Calculated properties

## As$_2$Se$_5$ [Fdd2]
HSE results
calculated minimum direct energy gap: 2.47 eV

## orthoferrite SmFeO$_3$ [Pnma]
HSE results
remark: 4f levels left out
calculated minimum direct energy gap: 3.62 eV
expt.: optical gap 2.06 eV